DFT results

In experiments on Ni2Si (Pnma), the work function is 4.94 eV. When the (210) surface of Ni2Si (Pnma) (ending in NiSi over Ni) is calculated with r2SCAN, the electron work function is 5.03 eV.

When a Ba8IrPt2Au(001) slab (Cmmm, no. 65) (top layer a half layer of Ba2Au, then Pt) is calculated with r2SCAN, the electron work function is 2.25 eV.

When a L10 MnIr(100) slab (P4/mmm, no. 123) (top layer a half layer of Mn, then Ir) is calculated with r2SCAN, the electron work function is 4.37 eV.

When the (0001) surface of Co2Ga2Ge (P-3m1) (ending in Ga over Co) is calculated with r2SCAN, the electron work function is 4.71 eV.

When a cubic tetranickel nitride(111) slab (top layer N, then 4 Ni) is calculated with r2SCAN, the electron work function is 5.46 eV.

When a Ni2MnGa(101) slab (I4/mmm, no. 139) (top layer a half layer of Mn, then Ni) is calculated with r2SCAN, the electron work function is 3.82 eV.

We ran r2SCAN on a SrRuIrAs2(103) slab (I-4m2, no. 119) (top layer Ru, then As) and found that its electron work function is 3.88 eV.

When a Co2Pt3(101) slab (I4/mmm, no. 139) (top layer Co, then Pt) is calculated with r2SCAN, the electron work function is 4.74 eV.

When an Y2CoRu3(01-12) slab (R-3m, no. 166) (top layer CoRu, then Y) is calculated with r2SCAN, the electron work function is 3.97 eV.

When the (10-10) surface of Tb5Si3B (P63/mcm) (ending in Si over Tb) is calculated with r2SCAN, the electron work function is 4.50 eV.

When a EuAuSb(10-10) slab (P6_3/mmc, no. 194) (top layer Au (out of AuSb), then Sb (out of AuSb) and 2 Eu) is calculated with r2SCAN+rVV10, the electron work function is 3.87 eV.

We ran r2SCAN on a PrRu4Sb12(110) slab (Im-3, no. 204) (top layer Sb, then 2 Sb) and found that its electron work function is 4.57 eV.

When a CuMn3(PO4)4(001) slab (Pm, no. 6) (top layer O, then P, O, 2 O and Cu) is calculated with r2SCAN (remark: The work function lies outside the usual range, so it may be wrong), the electron work function is 8.82 eV.

We ran r2SCAN on a Ba2Fe2N3(110) slab (Cmce, no. 64) (top layer a half layer of N, then Ba) and found that its electron work function is 2.41 eV.

When the (101) surface of Ti2CrPt (P4/mmm) (ending in Cr over Ti) is calculated with r2SCAN, the electron work function is 3.73 eV.

When a La5RuSn2(110) slab (Pbam, no. 55) (top layer a half layer of La, then Sn) is calculated with r2SCAN, the electron work function is 2.77 eV.